crystal & case & functional & remark & log10 A (s⁻¹), reaction from the adsorbed state, 250 °C & log10[k(250 °C)/s⁻¹] for the adsorbed precursor state reacting \\
\hline
W(110) (clean surface) & reaction ZrCp(NMe2)3 → Zr(C5H5)(NMe2)2* + NMe2* (ZrCp(NMe2)3 = (cyclopentadienyl)tris(dimethylamido)zirconium) at a full inhibitor layer of butanethiol (bound by BuSH → C4H9S* + ½ H2; 6.1 per nm²), less one molecule per cell,, 1.48 nm² supercell, gas pressure 10 Pa & transition-state theory on r2SCAN+rVV10 & not checked against measurements; a surface atom is drawn up, over an unknown barrier; from a constrained structure, not a true saddle; the reference layer relaxed to a lower form; with estimated vibrations & 8.5 & -51.0 \\